DFT results

disilicon dinitride oxide (space group Cmc2₁), V_N–O_N pair, charge -2, atom: O with 2 Si at 1.64 to 1.71 Å, part of the defect by r²SCAN ΔSCF (remark: such values missed their lab check) -> binding-energy shift of the O 1s photoemission peak from its position in the defect-free material -3.05 eV, initial-state contribution to the O 1s core-level shift relative to the perfect crystal -2.47 eV, screening contribution to the O 1s binding-energy shift with respect to the pristine crystal -0.58 eV
alpha-beryllium oxide, V_Be, charge -2, atom: O with 3 Be at 1.54 to 1.55 Å, 1.8 Å from the defect by HSE06 ΔSCF on r²SCAN geometries (remark: such values missed their lab check) -> binding-energy shift of the O 1s photoemission peak from its position in the defect-free material -2.80 eV
HfO₂ (amorphous) contacted on both sides by Ti₃AlC(001), O atom (bonded to 3 Hf at 2.06 to 2.07 Å; 2.4 Å from the defect's centre; 3.9 Å into the amorphous HfO2 from the electrode's outer plane) at an O vacancy (1.8 Å into the amorphous HfO2 from the electrode's outer plane) in a stack by LAK ΔSCF on r²SCAN geometries (remark: atoms' shifts narrowly missed their lab check; one small model of the interface; the stack's own moments are left out; the shift's zero is unsure by a few tenths of an eV) -> ΔBE(O 1s) vs. the defect-free a-HfO₂ average at 3–5.5 Å from the metal -0.57 eV
Ru(0001)-(2×2) with 0.25 ML of O in hcp sites, O atom (bonded to C and Si; one of 2 alike) of intact adsorbed Si(OEt)4, coverage 0.99 per nm² by RPBE ΔSCF on r²SCAN+rVV10 geometries (remark: not checked against measurements; the hole is probably overscreened in this small cell) -> core-level O 1s binding-energy shift (relative to O bonded to C and Si in gaseous Si(OEt)4, after adding the adsorbate-free surface's work function) 0.15 eV
In-Ga-Zn oxide (amorphous, 1:3:6 metal atomic ratio), O atom (neighbours Ga at 1.84 Å (which has 4 O), Ga at 1.88 Å (4 O), Zn at 1.98 Å (4 O); 3.63 Å from the defect) at an O vacancy (charge 0; the missing O was bonded to 2 Ga and 1 Zn; nearest metals Ga at 1.3 Å, Ga at 1.3 Å, Zn at 3.0 Å, Zn at 3.0 Å and Zn at 3.5 Å) by HSE06 ΔSCF on r²SCAN geometries (remark: not checked against measurements; a learned potential made the glass; includes a lasting rearrangement of the glass) -> E_B(O 1s) − ⟨E_B(O 1s, defect-free film)⟩ 0.00 eV
amorphous InGaZnO4 of low density (5.53 g/cm³), O atom (of those within 4 Å) whose 1s level changes most at an O vacancy holding one H (charge +1) by LAK ΔSCF on r²SCAN geometries (remark: not checked against measurements; a learned potential made the glass; without the cell's charged background, about 0.2 eV higher per unit of positive charge; some sites aren't minima in HSE06; some sites include a lasting rearrangement of the glass) -> mean O 1s core-level binding-energy shift over 24 sites (relative to the O mean in the defect-free film) 0.17 eV, O 1s binding energy minus its mean over O atoms in the defect-free film, lowest of 24 sites -0.82 eV, maximum ΔE_B(O 1s) over 24 sites, referenced to the mean for O in the defect-free film 1.42 eV, O 1s core-level binding energy shift relative to the O average in the defect-free film, averaged over the 4 sites bonded to 3 In and 1 Zn -0.05 eV, O 1s ⟨ΔE_b⟩ over the 5 sites with bonds to 1 In, 1 Ga and 1 Zn (zero at the mean O binding energy of the film without defects) -0.03 eV
α-quartz silica (space group P3₂21), V_Si–P_Si pair, charge -3, atom: O with 1 P at 1.46 Å, 1.5 Å from the defect by PBEsol ΔSCF on r²SCAN geometries (remark: such values missed their lab check; an unsure alignment) -> binding-energy shift of the O 1s photoemission peak from its position in the defect-free material -3.58 eV
In-Ga-Zn oxide (amorphous, 1:1:2 metal atomic ratio), O atom (neighbours Zn at 1.99 Å (which has 4 O), In at 2.09 Å (6 O), In at 2.10 Å (6 O), Zn at 2.11 Å (3 O); 2.53 Å from the defect) at interstitial H (charge -1; as H on metal; nearest metals Zn at 1.6 Å, Zn at 1.9 Å, Zn at 2.6 Å, Ga at 2.8 Å and Zn at 3.2 Å) by HSE06 ΔSCF on r²SCAN geometries (remark: not checked against measurements; a learned potential made the glass; usually not the lowest form at this charge; without the cell's charged background, about 0.2 eV higher per unit of positive charge) -> E_B(O 1s) − ⟨E_B(O 1s, defect-free film)⟩ -0.23 eV
clean TiN(100), O atom (bonded to S) of intact adsorbed MeSO3H, coverage 0.86 per nm² by PBEsol ΔSCF on r²SCAN+rVV10 geometries (remark: not checked against measurements; at best metastable, as a reacted form is lower; the hole is probably overscreened in this small cell; a charge-transfer final state, so the main line may lie higher) -> core-level O 1s binding-energy shift (relative to O bonded to S in gaseous MeSO3H, after adding the adsorbate-free surface's work function) -1.77 eV
a-GaZnO (Ga:Zn = 2:1), O atom (neighbours Ga at 1.86 Å (which has 4 O), Ga at 1.95 Å (5 O), Ga at 1.99 Å (3 O); 2.07 Å from the defect) at an O vacancy holding two H (charge 0; as two H on metals; the missing O was bonded to 3 Ga; nearest metals Ga at 1.6 Å, Ga at 2.2 Å, Ga at 3.1 Å, Zn at 3.2 Å and Ga at 3.3 Å) by r²SCAN ΔSCF (remark: not checked against measurements; a learned potential made the glass) -> E_B(O 1s) − ⟨E_B(O 1s, defect-free film)⟩ 0.47 eV
a-InZnO (In:Zn = 5:1), O atom (neighbours Zn at 2.01 Å (which has 5 O), In at 2.17 Å (5 O), In at 2.23 Å (6 O), In at 2.31 Å (6 O); 3.99 Å from the defect) at interstitial H (charge -1; as H on metal; nearest metals In at 2.0 Å, In at 2.0 Å, In at 2.7 Å, In at 3.1 Å and In at 3.2 Å) by HSE06 ΔSCF on r²SCAN geometries (remark: not checked against measurements; a learned potential made the glass; usually not the lowest form at this charge; includes a lasting rearrangement of the glass; without the cell's charged background, about 0.2 eV higher per unit of positive charge) -> E_B(O 1s) − ⟨E_B(O 1s, defect-free film)⟩ -0.51 eV
bare α-Al2O3(0001), O atom (bonded to C, and to Al of the surface) of intact adsorbed acetone, coverage 0.73 per nm² by HSE06 ΔSCF on r²SCAN+rVV10 geometries (remark: not checked against measurements; less sure, as electrons probably drifted into a level that the hole pulls down) -> core-level O 1s binding-energy shift (relative to O bonded to C in gaseous acetone) 1.26 eV
adsorbate-free Rh(111), O atom (bonded to C, and to Rh of the surface) of intact adsorbed CF3COOH, coverage 1.01 per nm² by PBEsol ΔSCF on r²SCAN+rVV10 geometries (remark: not checked against measurements) -> ΔBE(O 1s) vs. O bonded to C in CF₃COOH(g) (adsorbate-free surface work function Φ added) -3.78 eV
amorphous SiO₂ capacitor with Mo(110) electrodes and 1.8 excess O atoms per nm², O atom (bonded to 2 Si at 1.64 to 1.70 Å with an angle of 102°; 3.6 Å from the defect's centre; 3.2 Å into the amorphous SiO2 from the electrode's outer plane) at Cl on O's site (2.0 Å into the amorphous SiO2 from the electrode's outer plane) in a stack by r²SCAN ΔSCF (remark: atoms' shifts narrowly missed their lab check; one small model of the interface; the stack has a lower, rebuilt form; includes a wider rearrangement of the stack; atoms move off their sites; the shift's zero is unsure by a few tenths of an eV) -> ΔBE(O 1s) vs. the defect-free a-SiO₂ average at 3–5.5 Å from the metal -1.46 eV
amorphous Y₂O₃ film on amorphous SiO₂, mean line of the regular O atoms inside the amorphous SiO2 in a stack by PBEsol ΔSCF on HSE06 geometries (remark: one small model of the interface; includes this model's interface dipole) -> O 1s chemical shift from the average binding energy in the bulk-like region of the amorphous Y₂O₃ 3.19 eV
In-Ga-Zn oxide (amorphous, 10:1:1 metal atomic ratio), O atom (neighbours In at 2.02 Å (which has 5 O), In at 2.04 Å (5 O), In at 2.15 Å (4 O); 3.19 Å from the defect) at an O vacancy (charge 0; the missing O was bonded to 2 In and 1 Ga; nearest metals In at 1.7 Å, In at 1.8 Å, Ga at 2.2 Å, In at 3.6 Å and Zn at 3.8 Å) by r²SCAN ΔSCF (remark: not checked against measurements; a learned potential made the glass; it may ionize in a larger cell) -> E_B(O 1s) − ⟨E_B(O 1s, defect-free film)⟩ -0.50 eV
a-InGaO (In:Ga = 1:5), O atom (neighbours Ga at 1.85 Å (which has 5 O), In at 2.04 Å (6 O), In at 2.24 Å (6 O)), defect-free, quenched sample 2 by r²SCAN ΔSCF (remark: not checked against measurements; a learned potential made the glass) -> E_B(O 1s) − ⟨E_B(O 1s, defect-free film)⟩ -0.88 eV
a-SiO₂/a-InGaZnO₄ stack (model 2), O atom (bonded to 1 Si at 1.65 Å and 2 Zn at 1.87 to 2.08 Å; 0.1 Å into the amorphous InGaZnO4 from the interface) in a stack by r²SCAN ΔSCF on HSE06 geometries (remark: atoms' shifts narrowly missed their lab check; one small model of the interface) -> O 1s chemical shift from the average binding energy in the bulk-like region of the amorphous InGaZnO₄ 1.45 eV
amorphous HfO2 on amorphous InGa3Zn2O8, O atom (bonded to 1 Zn at 2.14 Å, 2 Hf at 2.17 to 2.33 Å and 1 In at 2.25 Å; 0.7 Å into the amorphous InGa3Zn2O8 from the interface) in a stack by HSE06 ΔSCF (remark: atoms' shifts narrowly missed their lab check; one small model of the interface) -> O 1s chemical shift from the average binding energy in the bulk-like region of the amorphous InGa₃Zn₂O₈ -0.99 eV
bare W(110), O atom (in C2H5O; bonded to C, and to W of the surface) of reacted Si(OEt)4 (split into C6H15O3Si (on W) and C2H5O (on W)), coverage 0.88 per nm² by RPBE ΔSCF on r²SCAN+rVV10 geometries (remark: not checked against measurements; other products may be lower) -> core-level O 1s binding-energy shift (relative to O bonded to C and Si in gaseous Si(OEt)4, after adding the adsorbate-free surface's work function) -1.67 eV
Al-doped HfO₂/SiO₂/Si(001), O atom (bonded to 2 Si at 1.66 to 1.68 Å and 1 Hf at 2.74 Å; 0.8 Å into the amorphous SiO2 from the SiO2/HfO2 interface nearest the channel's lower face) in a stack by r²SCAN ΔSCF on HSE06 geometries (remark: atoms' shifts narrowly missed their lab check; one small model of the interface) -> O 1s binding energy minus its mean inside the amorphous SiO₂ on the top side of the channel 0.83 eV
In-Ga-Zn oxide (amorphous, 3:1:1 metal atomic ratio), O atom (neighbours Ga at 1.87 Å (which has 4 O), Ga at 1.91 Å (4 O), In at 2.22 Å (6 O), In at 2.46 Å (6 O); 2.22 Å from the defect) at an O vacancy (charge +2; the missing O was bonded to 1 In and 2 Ga; nearest metals Ga at 2.0 Å, In at 2.1 Å, Ga at 2.3 Å, Zn at 2.7 Å and In at 3.4 Å) by HSE06 ΔSCF on r²SCAN geometries (remark: not checked against measurements; a learned potential made the glass; without the cell's charged background, about 0.2 eV higher per unit of positive charge) -> E_B(O 1s) − ⟨E_B(O 1s, defect-free film)⟩ 0.97 eV
In-Ga-Zn oxide (amorphous, 3:1:2 metal atomic ratio), O atom (neighbours Zn at 1.89 Å (which has 4 O), In at 2.06 Å (5 O), In at 2.14 Å (5 O), In at 2.52 Å (6 O); 3.4 Å from the defect) at an O vacancy (charge 0; the missing O was bonded to 2 In, 1 Ga and 1 Zn; nearest metals In at 1.5 Å, In at 1.7 Å, Ga at 2.3 Å, Zn at 2.9 Å and Ga at 3.4 Å) by LAK ΔSCF on r²SCAN geometries (remark: not checked against measurements; a learned potential made the glass; includes a lasting rearrangement of the glass) -> E_B(O 1s) − ⟨E_B(O 1s, defect-free film)⟩ -0.25 eV
c-boron nitride, V_N–O_N pair, charge 0, atom: O with 3 B at 1.52 to 1.53 Å, part of the defect by PBEsol ΔSCF on r²SCAN geometries (remark: such values missed their lab check) -> O 1s BE shift referenced to the oxygen-on-nitrogen defect with charge +1 -1.66 eV
β-Si₃N₄(0001) slab terminated by 6.0 NH₂ and 6.0 NH per square nanometer of surface, O atom (in CH2O; bonded to C, and to Si of the surface; accepting an H bond from N) of reacted HCHO (turned into CH4NO (with NH2 from the slab, on Si)), coverage 0.67 per nm² by PBEsol ΔSCF on r²SCAN+rVV10 geometries (remark: not checked against measurements; other products may be lower) -> O 1s binding energy shift relative to O bonded to C in gas-phase HCHO -3.97 eV
a-InZnO (In:Zn = 1:2), O atom (neighbours Zn at 1.88 Å (which has 3 O), In at 2.16 Å (5 O), In at 2.23 Å (6 O), In at 2.51 Å (6 O); 2.62 Å from the defect) at an O vacancy (charge +2; the missing O was bonded to 2 In and 2 Zn; nearest metals In at 2.2 Å, Zn at 2.3 Å, Zn at 2.4 Å, In at 2.6 Å and Zn at 3.4 Å) by r²SCAN ΔSCF (remark: not checked against measurements; a learned potential made the glass; includes a lasting rearrangement of the glass; without the cell's charged background, about 0.2 eV higher per unit of positive charge) -> E_B(O 1s) − ⟨E_B(O 1s, defect-free film)⟩ 0.34 eV
O(2×1)/Mo(110) with threefold-hollow adsorption at θ_O = 0.5, O atom (bonded to C, and to 2 Mo of the surface) of intact adsorbed acetic acid, coverage 0.89 per nm² by PBEsol ΔSCF on r²SCAN+rVV10 geometries (remark: not checked against measurements) -> ΔBE(O 1s) vs. O bonded to C in AcOH(g) (adsorbate-free surface work function Φ added) -0.14 eV
amorphous In-Ga-Zn oxide (In:Ga:Zn = 3:2:1), O atom (of a hydroxyl; neighbours Ga at 1.87 Å (which has 4 O), In at 2.07 Å (6 O); H at 1.019 Å; 1.02 Å from the defect) at interstitial H (charge +1; as a hydroxyl; nearest metals Ga at 2.4 Å, In at 2.6 Å, In at 2.9 Å, In at 2.9 Å and In at 3.1 Å) by r²SCAN ΔSCF (remark: a learned potential made the glass; includes a lasting rearrangement of the glass; without the cell's charged background, about 0.2 eV higher per unit of positive charge) -> E_B(O 1s) − ⟨E_B(O 1s, defect-free film)⟩ 1.50 eV
anatase titanium dioxide, Sn_Ti, charge 0, atom: O with 2 Ti at 1.96 Å and 1 Sn at 2.06 Å, 2.1 Å from the defect by HSE06 ΔSCF on r²SCAN geometries (remark: such values missed their lab check) -> binding-energy shift of the O 1s photoemission peak from its position in the defect-free material -0.04 eV
a-GaZnO (Ga:Zn = 1:5), O atom (neighbours Zn at 1.96 Å (which has 4 O), Zn at 1.97 Å (4 O), Zn at 1.99 Å (3 O), Zn at 2.02 Å (5 O); 2.98 Å from the defect) at interstitial H (charge -1; as H on metal; nearest metals Zn at 1.7 Å, Zn at 1.8 Å, Zn at 2.6 Å, Zn at 3.3 Å and Zn at 3.3 Å) by LAK ΔSCF on r²SCAN geometries (remark: not checked against measurements; a learned potential made the glass; usually not the lowest form at this charge; without the cell's charged background, about 0.2 eV higher per unit of positive charge) -> E_B(O 1s) − ⟨E_B(O 1s, defect-free film)⟩ -0.05 eV
amorphous HfO₂ film on amorphous InGaZnO₄, O atom (bonded to 2 Hf at 2.01 to 2.11 Å and 1 Ga at 2.09 Å; 0.4 Å into the amorphous InGaZnO4 from the interface) in a stack by HSE06 ΔSCF (remark: atoms' shifts narrowly missed their lab check; one small model of the interface) -> O 1s chemical shift from the average binding energy in the bulk-like region of the amorphous InGaZnO₄ -0.66 eV
In-Ga-Zn oxide (amorphous, 4:1:1 metal atomic ratio), random atom, defect-free by r²SCAN ΔSCF (remark: not checked against measurements; a learned potential made the glass) -> mean O 1s core-level binding-energy shift over 32 sites (relative to the O mean in the defect-free film) 0.02 eV, O 1s binding energy minus its mean over O atoms in the defect-free film, lowest of 32 sites -0.48 eV, maximum ΔE_B(O 1s) over 32 sites, referenced to the mean for O in the defect-free film 0.86 eV, O 1s binding energy shift scatter (1σ, 32 sites) 0.33 eV, O 1s core-level binding energy shift relative to the O average in the defect-free film, averaged over the 7 sites bonded to 2 In and 1 Ga 0.00 eV, O 1s ⟨ΔE_b⟩ over the 3 sites with bonds to 2 In, 1 Ga and 1 Zn (zero at the mean O binding energy of the film without defects) 0.34 eV